Calculated properties

HSE06 hybrid DFT run on SnTi8 [I4/mmm, No. 139] finished: density of states within about 0.4 eV of the Fermi energy = 0.782 states/eV per atom